Relaxed structures from a DFT study of these cases:
- interstitial He in WSi2 (I4/mmm)
- a neutral Si vacancy in WSi2 (I4/mmm)
- He trapped at a vacancy of Si in WSi2 (I4/mmm)
- a neutral W vacancy in WSi2 (I4/mmm)
- He trapped at a vacancy of W in WSi2 (I4/mmm)
- He migration by the interstitial mechanism in WSi2 (I4/mmm)

They can include metastable forms, forms that only their symmetry keeps from distorting, and reference structures, such as a clean host or a free molecule. Many lattices were held, and may come from another functional. Learned potentials proposed many of the starting structures, and made any amorphous part.

A supercell (1 He, 128 Si and 64 W atoms), relaxed in r2SCAN:
193
Lattice="0 12.8529 -7.8052 0 12.8529 7.8052 12.8529 0 7.8052" pbc="T T T"
W 0 12.834 -7.789
Si -0.001 9.641 -5.192
Si -0.001 12.85 -5.192
Si 3.216 12.852 -5.187
Si -0.001 16.069 -5.192
W 1.607 8.037 -3.904
W 1.607 11.246 -3.901
W 4.821 11.245 -3.9
W 1.607 14.459 -3.902
W 4.821 14.46 -3.899
Si -0.001 6.441 -2.614
Si -0.001 9.642 -2.614
Si 3.213 9.641 -2.613
Si 0 12.853 -2.613
Si 3.212 12.853 -2.612
Si 6.424 12.851 -2.612
Si -0.001 16.066 -2.613
Si 3.212 16.066 -2.612
Si 0 19.277 -2.614
Si 1.619 4.827 -1.282
Si 1.608 8.035 -1.29
Si 4.82 8.033 -1.29
Si 1.606 11.246 -1.29
Si 4.818 11.245 -1.289
Si 8.027 11.243 -1.289
Si 1.606 14.459 -1.289
Si 4.817 14.459 -1.288
Si 8.018 14.46 -1.288
Si 1.606 17.672 -1.29
Si 4.818 17.673 -1.289
Si 1.608 20.884 -1.29
W 0 3.232 0.016
W 3.234 3.225 0.013
W -0.001 6.431 -0.002
W 3.217 6.429 0.002
W 6.428 6.428 0
W -0.001 9.638 -0.002
W 3.214 9.638 -0.002
W 6.424 9.638 0
W 9.635 9.637 0.002
W 9.618 12.841 0.013
W -0.001 12.852 0
W 3.213 12.852 -0.001
W 6.423 12.852 0.002
W -0.001 16.067 0
W 3.213 16.067 -0.001
W 6.422 16.067 0.002
W 9.618 16.078 0.013
W -0.001 19.28 -0.002
W 3.214 19.281 -0.002
W 0 22.488 -0.002
Si 1.6 1.606 1.294
Si 1.606 4.82 1.293
Si 4.829 4.827 1.295
Si 1.607 8.031 1.288
Si 4.821 8.032 1.289
Si 8.031 8.034 1.289
Si 1.607 11.243 1.285
Si 4.818 11.245 1.29
Si 8.023 11.239 1.295
Si 11.246 11.246 1.293
Si 1.609 14.46 1.29
Si 4.818 14.459 1.29
Si 8.023 14.459 1.298
Si 11.252 14.459 1.294
Si 1.606 17.676 1.285
Si 4.818 17.674 1.29
Si 8.023 17.68 1.295
Si 1.607 20.888 1.288
Si 4.821 20.887 1.29
Si 1.606 24.099 1.293
Si 3.216 3.213 2.618
Si 6.428 3.214 2.615
Si -0.001 6.425 2.613
Si 3.214 6.425 2.614
Si 6.427 6.428 2.614
Si 9.632 6.436 2.608
Si 0 9.63 2.605
Si 3.22 9.63 2.608
Si 6.425 9.637 2.614
Si 9.638 9.641 2.614
Si -0.001 12.859 2.609
Si 3.213 12.853 2.61
Si 6.424 12.852 2.615
Si 9.636 12.852 2.618
Si -0.001 16.06 2.609
Si 3.213 16.066 2.61
Si 6.424 16.067 2.616
Si 9.636 16.066 2.618
Si -0.001 19.289 2.605
Si 3.22 19.289 2.608
Si 6.425 19.281 2.614
Si 9.638 19.278 2.614
Si 3.214 22.494 2.614
Si 6.427 22.49 2.614
W 8.028 1.607 3.905
W 1.608 4.82 3.904
W 4.821 4.821 3.905
W 8.03 4.824 3.902
W 11.234 4.841 3.89
W 1.607 8.029 3.902
W 4.821 8.031 3.903
W 8.031 8.034 3.903
W 11.245 8.037 3.902
W 1.618 11.225 3.89
W 4.822 11.242 3.902
W 8.031 11.245 3.905
W 11.245 11.246 3.905
W 1.625 14.459 3.887
W 4.824 14.46 3.905
W 8.031 14.46 3.906
W 11.245 14.459 3.903
W 1.618 17.694 3.89
W 4.822 17.677 3.901
W 8.031 17.674 3.905
W 11.244 17.673 3.904
W 4.821 20.887 3.903
W 8.031 20.884 3.903
W 11.245 20.882 3.902
W 8.03 24.095 3.902
Si -0.001 12.706 5.139
Si 0 16.213 5.138
Si 6.424 3.215 5.193
Si 9.632 3.226 5.185
Si 3.213 6.425 5.192
Si 6.426 6.427 5.193
Si 9.636 6.433 5.193
Si 0 9.625 5.191
Si 3.216 9.633 5.193
Si 6.426 9.639 5.193
Si 9.639 9.641 5.192
Si 3.22 12.84 5.185
Si 6.428 12.851 5.193
Si 9.64 12.853 5.193
Si 3.22 16.079 5.185
Si 6.428 16.068 5.193
Si 9.64 16.066 5.193
Si 3.216 19.285 5.193
Si 6.426 19.28 5.193
Si 9.639 19.278 5.192
Si 6.426 22.491 5.193
Si 9.636 22.486 5.193
He -0.001 14.459 5.855
Si 8.026 4.823 6.516
Si 11.233 4.827 6.524
Si 4.82 8.033 6.516
Si 8.032 8.033 6.516
Si 11.244 8.035 6.515
Si 1.619 11.239 6.524
Si 4.825 11.243 6.516
Si 8.034 11.246 6.516
Si 11.246 11.246 6.515
Si 4.833 14.459 6.517
Si 8.035 14.459 6.517
Si 11.246 14.459 6.516
Si 4.825 17.676 6.516
Si 8.034 17.673 6.516
Si 11.246 17.672 6.515
Si 8.032 20.886 6.516
Si 11.244 20.884 6.515
Si 11.233 24.092 6.524
Si 11.099 1.607 6.569
Si 1.753 14.459 6.569
W 6.424 6.428 7.806
W 9.635 6.429 7.807
W 3.217 9.637 7.807
W 6.428 9.638 7.806
W 9.638 9.638 7.804
W 3.234 12.841 7.818
W 6.43 12.852 7.807
W 9.639 12.851 7.804
W 6.43 16.067 7.807
W 9.639 16.067 7.804
W 9.638 19.281 7.804
Si 11.246 4.82 9.098
Si 8.031 8.032 9.095
Si 11.245 8.031 9.093
Si 4.829 11.239 9.1
Si 8.034 11.245 9.095
Si 11.245 11.243 9.091
Si 4.829 14.459 9.103
Si 8.034 14.459 9.095
Si 11.243 14.46 9.095
Si 8.034 17.674 9.095
Si 11.245 17.676 9.091
Si 11.245 20.888 9.093
Si 9.632 9.63 10.413
Si 6.428 12.852 10.421
Si 9.639 12.853 10.415
Si 9.639 16.066 10.415
W 11.234 11.225 11.695
W 11.228 14.46 11.692
Si 9.633 12.84 12.99

A supercell (1 He, 127 Si and 64 W atoms), relaxed in r2SCAN:
192
Lattice="0 12.8529 -7.8052 0 12.8529 7.8052 12.8529 0 7.8052" pbc="T T T"
Si 0 12.776 -5.189
Si 3.205 12.845 -5.201
Si 0 16.058 -5.195
He 0.001 9.64 -5.142
W 1.659 11.3 -3.855
W 1.603 14.47 -3.905
Si 0 9.64 -2.703
Si 0 6.433 -2.604
Si 3.207 9.64 -2.604
Si 0 12.847 -2.604
Si 3.199 12.839 -2.612
Si 6.422 12.85 -2.613
Si 0 16.063 -2.612
Si 3.21 16.062 -2.613
Si 0 19.281 -2.614
Si 1.606 4.822 -1.292
Si 1.599 8.041 -1.295
Si 4.817 8.034 -1.292
Si 1.599 11.239 -1.295
Si 4.817 11.246 -1.292
Si 8.034 11.245 -1.291
Si 1.606 14.458 -1.292
Si 4.819 14.459 -1.292
Si 8.038 14.455 -1.291
Si 1.605 17.674 -1.291
Si 4.815 17.678 -1.291
Si 1.609 20.884 -1.296
W 0.001 22.492 -0.107
W 0 3.217 0
W 0 6.42 0.011
W 3.221 6.419 0.005
W 0 9.64 -0.014
W 3.22 9.64 0.012
W 6.423 9.64 0
W 9.643 12.85 -0.001
W 0 12.86 0.012
W 3.221 12.861 0.005
W 6.429 12.855 -0.001
W 0 16.063 0
W 3.215 16.069 -0.001
W 6.426 16.067 -0.001
W 0 19.262 -0.014
W 3.209 19.284 -0.001
Si 1.596 1.591 1.295
Si 1.606 4.818 1.291
Si 4.82 4.82 1.291
Si 1.608 8.032 1.286
Si 4.822 8.034 1.291
Si 8.049 8.044 1.295
Si 1.608 11.248 1.286
Si 4.822 11.246 1.291
Si 8.049 11.236 1.295
Si 11.322 11.171 1.308
Si 11.257 14.444 1.295
Si 1.606 14.463 1.291
Si 4.82 14.46 1.291
Si 8.037 14.456 1.29
Si 1.596 17.689 1.295
Si 4.816 17.677 1.29
Si 8.033 17.673 1.291
Si 4.804 20.897 1.295
Si 1.532 20.962 1.308
Si 1.531 24.024 1.308
Si 3.209 3.208 2.61
Si 6.426 3.214 2.61
Si 0 6.425 2.609
Si 3.214 6.426 2.609
Si 6.432 6.431 2.609
Si 9.648 6.435 2.604
Si 0 9.64 2.605
Si 3.215 9.64 2.609
Si 6.435 9.64 2.61
Si 9.718 9.64 2.616
Si 6.432 12.85 2.61
Si 9.648 12.845 2.604
Si 0 12.855 2.609
Si 3.214 12.854 2.609
Si 0 16.075 2.61
Si 3.209 16.072 2.61
Si 6.426 16.067 2.61
Si 9.643 16.061 2.61
Si 3.205 19.288 2.604
Si 6.421 19.284 2.609
Si 9.639 19.279 2.609
Si -0.001 19.358 2.616
Si 3.135 22.493 2.616
Si 6.417 22.493 2.61
W 4.821 1.608 3.901
W 8.031 1.609 3.902
W 1.609 4.818 3.901
W 4.822 4.819 3.902
W 8.032 4.82 3.901
W 1.611 8.029 3.892
W 4.822 8.031 3.901
W 8.023 8.037 3.901
W 4.822 11.249 3.901
W 8.023 11.243 3.901
W 1.611 11.251 3.892
W 1.609 14.462 3.901
W 4.822 14.462 3.902
W 8.032 14.461 3.901
W 11.25 14.47 3.901
W 1.603 17.663 3.901
W 4.821 17.672 3.901
W 8.031 17.672 3.902
W 11.244 17.671 3.901
W 1.659 20.834 3.95
W 4.83 20.89 3.901
W 8.031 20.884 3.901
W 4.83 24.095 3.901
W 11.194 7.981 3.951
W 11.194 11.3 3.951
Si 6.426 3.214 5.193
Si 9.643 3.218 5.192
Si 3.212 6.428 5.193
Si 6.431 6.43 5.192
Si 9.654 6.441 5.193
Si 0 9.64 5.189
Si 3.212 9.64 5.191
Si 6.43 9.64 5.193
Si 9.646 9.64 5.201
Si 9.654 12.839 5.193
Si 0 12.852 5.191
Si 3.212 12.852 5.193
Si 6.431 12.85 5.192
Si 0 16.07 5.193
Si 3.21 16.071 5.192
Si 6.426 16.067 5.193
Si 9.643 16.062 5.192
Si 3.199 19.294 5.193
Si 6.422 19.283 5.192
Si 9.64 19.281 5.193
Si 6.423 22.493 5.193
Si 9.641 22.493 5.191
Si 11.248 1.606 6.514
Si 8.034 4.821 6.513
Si 11.247 4.822 6.513
Si 4.819 8.035 6.514
Si 8.035 8.034 6.513
Si 11.254 8.041 6.51
Si 1.609 11.249 6.509
Si 4.819 11.245 6.514
Si 8.035 11.246 6.513
Si 11.254 11.24 6.51
Si 1.605 14.459 6.514
Si 4.815 14.455 6.514
Si 8.034 14.459 6.513
Si 11.247 14.458 6.513
Si 4.819 17.674 6.513
Si 8.038 17.678 6.514
Si 11.248 17.674 6.514
Si 8.034 20.888 6.514
Si 11.244 20.884 6.509
Si 11.244 24.102 6.51
W 9.638 3.211 7.804
W 6.424 6.425 7.804
W 9.632 6.419 7.81
W 3.231 9.64 7.791
W 6.43 9.64 7.805
W 9.633 9.64 7.817
W 3.21 12.85 7.805
W 0 12.871 7.791
W 6.424 12.855 7.804
W 9.632 12.861 7.81
W 3.215 16.064 7.804
W 6.426 16.067 7.804
W 9.638 16.069 7.804
W 6.429 19.278 7.804
W 9.643 19.284 7.805
W 9.622 22.493 7.791
Si 11.247 4.818 9.096
Si 8.03 8.034 9.096
Si 11.245 8.032 9.091
Si 4.804 11.236 9.1
Si 8.03 11.246 9.097
Si 11.245 11.248 9.091
Si 4.816 14.456 9.095
Si 8.033 14.46 9.096
Si 11.247 14.463 9.097
Si 8.037 17.677 9.095
Si 11.257 17.689 9.1
Si 11.322 20.961 9.114
Si 9.638 9.64 10.414
Si 6.421 12.85 10.415
Si 9.639 12.854 10.414
Si 9.643 16.072 10.415
W 11.242 8.029 11.697
W 8.031 11.249 11.706
W 11.242 11.251 11.697
W 11.244 14.462 11.706
W 11.25 17.663 11.706
Si 9.641 12.852 12.998

A supercell (1 He, 127 Si and 64 W atoms), relaxed in r2SCAN:
192
Lattice="0 12.8529 -7.8052 0 12.8529 7.8052 12.8529 0 7.8052" pbc="T T T"
He 0 9.64 -5.753
Si 0 12.772 -5.18
Si 3.229 12.869 -5.184
Si 0 16.059 -5.189
W 1.657 11.297 -3.871
W 1.603 14.47 -3.904
Si 0 9.64 -2.77
Si 0 6.434 -2.608
Si 3.205 9.64 -2.608
Si 0 12.846 -2.608
Si 3.196 12.836 -2.609
Si 6.421 12.849 -2.613
Si 0 16.063 -2.612
Si 3.209 16.062 -2.613
Si 0 19.28 -2.614
Si 1.607 4.823 -1.29
Si 1.593 8.047 -1.301
Si 4.817 8.033 -1.29
Si 1.593 11.233 -1.301
Si 4.817 11.247 -1.29
Si 8.034 11.25 -1.289
Si 1.607 14.457 -1.29
Si 4.817 14.458 -1.29
Si 8.026 14.467 -1.293
Si 1.61 17.674 -1.29
Si 4.826 17.666 -1.293
Si 1.604 20.888 -1.289
W 0 3.204 0.002
W 0 6.419 0.009
W 3.217 6.423 0.005
W 0 9.64 -0.013
W 3.22 9.64 0.01
W 6.436 9.64 0.002
W 0 12.861 0.01
W 3.217 12.857 0.005
W 6.428 12.855 0
W 9.633 12.86 -0.001
W 0 16.076 0.002
W 3.215 16.068 0
W 6.426 16.066 0
W 9.638 16.065 0
W 0 19.291 0.001
W 3.219 19.273 -0.001
W 6.425 19.278 0
W 0 22.493 -0.03
W 3.202 22.493 0.001
W 0 25.695 0.001
Si 1.601 1.604 1.298
Si 1.605 4.819 1.291
Si 4.817 4.822 1.29
Si 1.606 8.034 1.285
Si 4.82 8.035 1.291
Si 8.036 8.039 1.298
Si 1.606 11.246 1.285
Si 4.82 11.245 1.291
Si 8.036 11.241 1.298
Si 11.186 11.307 1.297
Si 1.605 14.461 1.291
Si 4.817 14.458 1.29
Si 8.03 14.462 1.291
Si 11.252 14.457 1.298
Si 1.601 17.676 1.298
Si 4.822 17.67 1.291
Si 8.035 17.675 1.29
Si 1.666 20.826 1.297
Si 4.816 20.892 1.298
Si 1.666 24.16 1.297
Si 3.211 3.212 2.613
Si 6.426 3.214 2.613
Si 0 6.428 2.612
Si 3.213 6.427 2.612
Si 6.427 6.428 2.613
Si 9.623 6.411 2.621
Si 0 9.64 2.606
Si 3.212 9.64 2.612
Si 6.433 9.64 2.616
Si 9.721 9.64 2.625
Si 0 12.852 2.612
Si 3.213 12.853 2.612
Si 6.427 12.852 2.613
Si 9.624 12.869 2.621
Si 0 16.073 2.616
Si 3.211 16.067 2.613
Si 6.426 16.067 2.613
Si 9.641 16.065 2.613
Si 3.229 19.264 2.621
Si 6.425 19.281 2.613
Si 9.639 19.28 2.612
Si 0 19.361 2.625
Si 3.131 22.493 2.625
Si 6.419 22.493 2.616
W 4.823 1.611 3.905
W 8.033 1.607 3.902
W 1.607 4.822 3.904
W 4.819 4.82 3.902
W 8.029 4.817 3.905
W 1.605 8.034 3.905
W 4.817 8.033 3.905
W 8.022 8.037 3.901
W 11.195 7.982 3.934
W 1.605 11.246 3.905
W 4.817 11.247 3.904
W 8.022 11.243 3.901
W 11.195 11.297 3.934
W 1.607 14.457 3.905
W 4.819 14.46 3.902
W 8.029 14.464 3.905
W 11.249 14.47 3.901
W 1.603 17.662 3.901
W 4.823 17.669 3.905
W 8.033 17.673 3.902
W 11.245 17.675 3.904
W 1.657 20.835 3.934
W 4.83 20.89 3.901
W 8.035 20.886 3.905
W 4.83 24.096 3.901
Si 6.426 3.214 5.193
Si 9.643 3.218 5.192
Si 3.214 6.426 5.191
Si 6.431 6.431 5.192
Si 9.656 6.444 5.196
Si 0 9.64 5.204
Si 3.213 9.64 5.191
Si 6.429 9.64 5.194
Si 9.647 9.64 5.197
Si 6.431 12.849 5.192
Si 9.656 12.836 5.196
Si 0 12.853 5.191
Si 3.214 12.854 5.191
Si 0 16.069 5.194
Si 3.209 16.071 5.192
Si 6.426 16.067 5.193
Si 9.643 16.062 5.192
Si 3.196 19.297 5.196
Si 6.421 19.284 5.192
Si 9.638 19.279 5.191
Si 6.423 22.493 5.193
Si 9.639 22.493 5.191
Si 11.242 1.606 6.516
Si 8.035 4.822 6.515
Si 11.246 4.823 6.516
Si 4.819 8.03 6.516
Si 8.035 8.033 6.516
Si 11.26 8.047 6.504
Si 1.604 11.245 6.517
Si 8.035 11.247 6.515
Si 11.26 11.233 6.504
Si 4.819 11.25 6.516
Si 1.61 14.459 6.516
Si 4.826 14.467 6.512
Si 8.035 14.458 6.515
Si 11.246 14.457 6.516
Si 4.817 17.675 6.515
Si 8.026 17.666 6.512
Si 11.242 17.674 6.516
Si 8.034 20.883 6.516
Si 11.248 20.888 6.517
Si 11.248 24.097 6.517
W 9.635 6.423 7.81
W 6.417 9.64 7.807
W 9.632 9.64 7.815
W 3.219 12.86 7.804
W 6.425 12.855 7.805
W 9.635 12.857 7.81
W 3.215 16.065 7.805
W 6.426 16.066 7.806
W 9.638 16.068 7.805
W 6.428 19.278 7.805
W 9.633 19.273 7.804
W 9.651 22.493 7.806
Si 11.247 4.819 9.096
Si 8.032 8.035 9.096
Si 11.246 8.034 9.09
Si 4.816 11.241 9.103
Si 8.032 11.245 9.096
Si 11.246 11.247 9.09
Si 4.822 14.462 9.096
Si 8.035 14.458 9.095
Si 11.247 14.461 9.096
Si 8.03 17.67 9.096
Si 11.252 17.676 9.103
Si 11.186 20.826 9.102
Si 9.64 9.64 10.417
Si 6.425 12.852 10.418
Si 9.64 12.853 10.417
Si 9.641 16.067 10.418
W 11.247 8.034 11.71
W 8.035 11.247 11.71
W 11.247 11.246 11.71
W 11.245 14.457 11.71
W 11.249 17.662 11.706
Si 9.638 12.854 12.997

A supercell (1 He, 128 Si and 63 W atoms), relaxed in r2SCAN:
192
Lattice="0 12.8529 -7.8052 0 12.8529 7.8052 12.8529 0 7.8052" pbc="T T T"
Si -0.001 9.641 -5.192
Si -0.001 12.853 -5.18
Si 3.211 12.853 -5.192
Si -0.001 16.065 -5.192
W 1.607 8.033 -3.898
W 1.605 11.248 -3.901
W 4.82 11.245 -3.898
W 1.605 14.459 -3.901
W 4.82 14.461 -3.898
W 1.607 17.674 -3.898
Si -0.001 6.423 -2.613
Si -0.001 9.633 -2.609
Si 3.214 9.639 -2.612
Si -0.001 12.853 -2.618
Si 3.219 12.853 -2.609
Si 6.43 12.853 -2.613
Si -0.001 16.073 -2.609
Si 3.213 16.068 -2.612
Si -0.001 19.284 -2.613
Si 1.615 4.814 -1.294
Si 1.608 8.028 -1.287
Si 4.821 8.032 -1.288
Si 1.609 11.243 -1.288
Si 4.824 11.244 -1.287
Si 8.039 11.237 -1.294
Si 1.609 14.463 -1.288
Si 4.824 14.462 -1.287
Si 8.038 14.469 -1.294
Si 1.608 17.679 -1.287
Si 4.821 17.675 -1.288
Si 1.615 20.893 -1.294
W -0.001 3.204 0
W 3.223 3.224 0
W -0.001 6.405 0
W 3.212 6.429 0
W 6.426 6.427 0
W -0.001 9.635 0
W 3.213 9.64 0
W 6.423 9.64 0
W 9.629 9.63 0
W -0.001 12.853 0
W 3.217 12.853 0
W 6.448 12.853 0
W 9.648 12.853 0
He 12.851 12.853 0.002
W -0.001 16.071 0
W 3.212 16.067 0
W 6.423 16.066 0
W -0.001 19.302 0
W 3.212 19.277 0
W -0.001 22.503 0
Si 1.583 1.585 1.265
Si 1.615 4.814 1.294
Si 4.819 4.82 1.289
Si 1.608 8.028 1.288
Si 4.821 8.031 1.289
Si 8.032 8.033 1.289
Si 1.609 11.243 1.288
Si 4.824 11.244 1.288
Si 8.038 11.237 1.294
Si 11.267 11.268 1.265
Si 11.267 14.438 1.265
Si 1.609 14.463 1.288
Si 4.824 14.462 1.288
Si 8.038 14.469 1.294
Si 1.608 17.679 1.288
Si 4.821 17.675 1.289
Si 8.032 17.673 1.289
Si 1.615 20.893 1.294
Si 4.819 20.886 1.289
Si 1.584 24.122 1.265
Si 3.2 3.201 2.609
Si 6.425 3.215 2.614
Si -0.001 6.423 2.614
Si 3.214 6.426 2.614
Si 6.426 6.427 2.615
Si 9.637 6.427 2.614
Si -0.001 9.633 2.609
Si 3.214 9.639 2.612
Si 6.426 9.638 2.614
Si 9.651 9.653 2.609
Si -0.001 12.853 2.618
Si 3.219 12.853 2.609
Si 6.43 12.853 2.614
Si 9.64 12.853 2.613
Si -0.001 16.073 2.609
Si 3.213 16.068 2.612
Si 6.426 16.068 2.614
Si 9.651 16.054 2.609
Si -0.001 19.284 2.614
Si 3.214 19.28 2.614
Si 6.426 19.28 2.615
Si 9.637 19.279 2.614
Si 3.2 22.506 2.609
Si 6.425 22.491 2.614
W 4.818 4.819 3.903
W 8.033 4.819 3.903
W 1.607 8.033 3.898
W 4.818 8.034 3.903
W 8.033 8.034 3.903
W 11.244 8.033 3.907
W 1.605 11.248 3.902
W 4.82 11.246 3.898
W 8.032 11.245 3.907
W 11.247 11.248 3.904
W 1.605 14.459 3.901
W 4.82 14.461 3.898
W 8.031 14.461 3.907
W 11.247 14.459 3.904
W 1.607 17.674 3.898
W 4.818 17.672 3.903
W 8.033 17.672 3.902
W 11.244 17.674 3.907
W 4.818 20.887 3.903
W 8.033 20.887 3.903
Si 6.426 3.215 5.192
Si 9.652 3.201 5.197
Si 3.214 6.427 5.192
Si 6.426 6.427 5.191
Si 9.637 6.427 5.192
Si -0.001 9.641 5.192
Si 6.425 9.638 5.192
Si 9.638 9.639 5.193
Si 3.2 9.653 5.197
Si -0.001 12.853 5.182
Si 3.211 12.853 5.193
Si 6.421 12.853 5.192
Si 9.632 12.853 5.197
Si -0.001 16.065 5.193
Si 3.2 16.054 5.197
Si 6.426 16.068 5.192
Si 9.638 16.067 5.193
Si 3.214 19.279 5.192
Si 6.426 19.28 5.191
Si 9.637 19.28 5.192
Si 6.426 22.491 5.192
Si 9.651 22.506 5.196
Si 11.267 1.585 6.54
Si 8.032 4.82 6.517
Si 11.236 4.814 6.511
Si 4.819 8.034 6.517
Si 8.03 8.032 6.517
Si 11.243 8.028 6.518
Si 4.813 11.237 6.511
Si 8.027 11.244 6.518
Si 11.242 11.243 6.517
Si 1.584 11.269 6.541
Si 1.584 14.438 6.54
Si 4.813 14.469 6.511
Si 8.027 14.462 6.518
Si 11.242 14.463 6.518
Si 4.819 17.673 6.517
Si 8.031 17.675 6.517
Si 11.243 17.678 6.518
Si 8.032 20.886 6.517
Si 11.236 20.893 6.511
Si 11.267 24.122 6.541
W 9.628 3.224 7.805
W 6.425 6.427 7.805
W 9.639 6.429 7.805
W 3.223 9.63 7.805
W 6.428 9.641 7.805
W 9.639 9.64 7.805
W 3.203 12.853 7.805
W 6.404 12.853 7.805
W 9.634 12.853 7.805
W 6.428 16.066 7.805
W 9.639 16.066 7.805
W 9.639 19.277 7.805
Si 11.236 4.814 9.1
Si 8.03 8.032 9.094
Si 11.243 8.028 9.093
Si 4.812 11.237 9.1
Si 8.027 11.244 9.093
Si 11.242 11.243 9.093
Si 4.813 14.469 9.1
Si 8.027 14.462 9.093
Si 11.242 14.463 9.094
Si 8.031 17.675 9.094
Si 11.243 17.679 9.093
Si 11.236 20.893 9.1
Si 9.638 9.639 10.417
Si 6.421 12.853 10.419
Si 9.632 12.853 10.414
Si 9.638 16.067 10.418
W 11.245 8.033 11.704
W 8.031 11.245 11.704
W 11.247 11.248 11.707
W 8.032 14.461 11.704
W 11.247 14.459 11.707
W 11.244 17.674 11.704
Si 9.64 12.853 12.998
